Formula & System & Functional & Remark & ν̃_harm [cm^-1] \\
\hline
clean Si(001)-2×1 & band of the scissor of SiH2 bonded to C and Si (one mode per cell) at the reacting site after the step SiH3CH3(g) → SiH2CH3* + H* (at the two atoms of one dimer (bare Si and bare Si)), 2.4 nm² cell & r2SCAN+rVV10 & the product may have lower forms & 934 \\